Simulation summary

Formula & Space group & System & Theory & Remark & Surface energy [J/m²] & lab value \\
\hline
monoclinic Cu2GeSe3(0 1 0) slab & Cc, monoclinic & 11.8 Å slab & PET-MAD-S 1.6 (machine-learned potential) & - & 0.39 & - \\
orthorhombic B3N2P(1 0 0) slab & Imm2, orthorhombic & 8.3 Å slab & PET-OMat-S+D3(BJ) (machine-learned potential) & - & 1.51 & - \\
orthorhombic ordered Cd0.5Hg0.5S(1 1 0) slab & Pmn21, orthorhombic & 14.6 Å slab & revTPSS & doubtful: it includes the strain energy of another functional's geometry & 0.21 & - \\
alpha-InCuSe2(1 1 0) slab & - & 8.2 Å slab & DFT-PBEsol & - & 0.41 & - \\
PtCoO2 & R-3m & (11-20) surface, 5.6 Å film & PW91 & doubtful: it includes the strain energy of another functional's geometry & 1.70 & - \\
orthorhombic GaIn2P2As(0 1 0) slab & Imm2, orthorhombic & 6.1 Å slab & DFT-r2SCAN & doubtful: it includes the strain energy of another functional's geometry & 0.80 & - \\
monoclinic ordered PbSe0.6Te0.4(1 0 0) slab & C2/m, monoclinic & 12.7 Å slab & DFT (LDA) & doubtful: it includes the strain energy of another functional's geometry & 0.49 & - \\
B1 KCl(1 1 0) slab & - & 8.8 Å slab & rSCAN & doubtful: it includes the strain energy of another functional's geometry & 0.29 & KCl (Fm-3m): surface energy 0.11 J/m² (298 K) \\